{"compound": "Sc2Fe3Si", "space_group": "P63/mmc", "system": "(0001) surface", "method": "r2SCAN meta-GGA", "E_ads of COOH (r2SCAN) [eV]": -2.81, "E_ads of HCOO (r2SCAN) [eV]": -3.67, "COOH adsorption energy minus HCOO adsorption energy with the r2SCAN meta-GGA functional [eV]": 0.864}
{"compound": "Ti3BiTe", "space_group": "P4/nmm", "system": "(110) surface, slab: large", "method": "r2SCAN meta-GGA", "E_ads of COOH (r2SCAN) [eV]": -2.72, "E_ads of HCOO (r2SCAN) [eV]": -3.55, "COOH adsorption energy minus HCOO adsorption energy with the r2SCAN meta-GGA functional [eV]": 0.831}
{"compound": "TiV2Se4", "space_group": "C2/m", "system": "(20-1) surface", "method": "r2SCAN meta-GGA", "E_ads of COOH (r2SCAN) [eV]": -0.32, "E_ads of HCOO (r2SCAN) [eV]": -1.72, "COOH adsorption energy minus HCOO adsorption energy with the r2SCAN meta-GGA functional [eV]": 1.395}
{"compound": "Fe3Co4Al", "space_group": "P4/mmm", "system": "(100) surface", "method": "r2SCAN meta-GGA", "E_ads of COOH (r2SCAN) [eV]": -1.80, "E_ads of HCOO (r2SCAN) [eV]": -2.07, "COOH adsorption energy minus HCOO adsorption energy with the r2SCAN meta-GGA functional [eV]": 0.275}
{"compound": "Rb2Au12Sn7", "space_group": "P-3", "method": "r2SCAN meta-GGA", "remark": "−0.66 eV on another face", "E_ads of COOH (r2SCAN) [eV]": -0.96}
{"compound": "AuAs₂", "space_group": "C2/c", "system": "(100) facet, slab: large", "method": "r2SCAN meta-GGA", "E_ads of COOH (r2SCAN) [eV]": -0.66, "E_ads of HCOO (r2SCAN) [eV]": -0.64, "COOH adsorption energy minus HCOO adsorption energy with the r2SCAN meta-GGA functional [eV]": -0.019}
{"compound": "Fe₂NiSe₄", "space_group": "C2/m", "system": "(20-1) facet", "method": "r2SCAN meta-GGA", "E_ads of COOH (r2SCAN) [eV]": -0.20, "E_ads of HCOO (r2SCAN) [eV]": -0.34, "COOH adsorption energy minus HCOO adsorption energy with the r2SCAN meta-GGA functional [eV]": 0.138}
{"compound": "Fe₃MnZr₂", "space_group": "R-3m", "system": "(0001) facet", "method": "r2SCAN meta-GGA", "E_ads of COOH (r2SCAN) [eV]": -2.73, "E_ads of HCOO (r2SCAN) [eV]": -3.55, "COOH adsorption energy minus HCOO adsorption energy with the r2SCAN meta-GGA functional [eV]": 0.825}
{"compound": "Hf2Ni3Si", "space_group": "P63/mmc", "method": "r2SCAN meta-GGA", "remark": "−3.09 eV and −3.26 eV on other faces", "E_ads of COOH (r2SCAN) [eV]": -2.57}
{"compound": "Fe₆VGe", "space_group": "P4/mmm", "system": "(001) facet", "method": "r2SCAN meta-GGA", "E_ads of COOH (r2SCAN) [eV]": -1.67, "E_ads of HCOO (r2SCAN) [eV]": -2.77, "COOH adsorption energy minus HCOO adsorption energy with the r2SCAN meta-GGA functional [eV]": 1.101}
{"compound": "SrAu11Ge", "space_group": "C2/m", "method": "r2SCAN meta-GGA", "E_ads of COOH (r2SCAN) [eV]": -0.64, "E_ads of HCOO (r2SCAN) [eV]": -1.20, "COOH adsorption energy minus HCOO adsorption energy with the r2SCAN meta-GGA functional [eV]": 0.56}
{"compound": "Fe₄MnSi₃", "space_group": "Amm2", "system": "(001) facet, slab: large", "method": "r2SCAN meta-GGA", "E_ads of COOH (r2SCAN) [eV]": -1.24, "E_ads of HCOO (r2SCAN) [eV]": -1.56, "COOH adsorption energy minus HCOO adsorption energy with the r2SCAN meta-GGA functional [eV]": 0.318}
{"compound": "CdAu₅Sr", "space_group": "I-4m2", "system": "(110) facet", "method": "r2SCAN meta-GGA", "E_ads of COOH (r2SCAN) [eV]": -1.35, "E_ads of HCOO (r2SCAN) [eV]": -2.29, "COOH adsorption energy minus HCOO adsorption energy with the r2SCAN meta-GGA functional [eV]": 0.941}